Cs2NaScCl6 double perovskite (Fm-3m), +2% biaxial strain in the (001) plane by HSE06 → calculated direct gap E$_g$,dir 5.545 eV, strain energy E$_s$ 2.782 meV per atom, mean in-plane stress (negative in compression) 0.703 GPa
C$_4$H$_5$NO$_4$S (P-1, triclinic), +2% equibiaxial strain in (100) by SOGGA11 → calculated direct gap E$_g$,dir 3.758 eV
Ag$_6$GeSO$_8$ (I4$_1$/amd, tetragonal) by HSE06 → calculated direct gap E$_g$,dir 0.791 eV
Sr3CdO4 (Pm-3m) by GW (G0W0@r2SCAN) → calculated direct gap E$_g$,dir 2.186 eV
HgAl2Po4 (I-4) by HSE12s → calculated direct gap E$_g$,dir 0.886 eV
BeCu$_2$GeS$_4$ (I-4, tetragonal) by HSE06 → calculated direct gap E$_g$,dir 2.524 eV
C$_6$H$_{11}$AuCl$_2$S$_3$ (P2$_1$2$_1$2$_1$, orthorhombic), under uniaxial strain of +2% in the [001] direction by DD-RSH-CAM → calculated direct gap E$_g$,dir 6.417 eV
Cu$_2$MgCl$_4$ (I-42m, tetragonal) by PBEsol → calculated direct gap E$_g$,dir 1.607 eV
Rb$_4$Te$_3$Se (Pm, monoclinic), +3% equibiaxial strain in (001) by rMS-RPBEl → calculated direct gap E$_g$,dir 1.531 eV
SrTa2Nb2O11 (Cm) by HSE06 → calculated direct gap E$_g$,dir 4.780 eV
Nb2Re2S7Te (Pm) by HSE06+D3 → calculated direct gap E$_g$,dir 1.644 eV
RbTaCl$_6$ (R-3m, rhombohedral) by r²SCAN → calculated direct gap E$_g$,dir 3.073 eV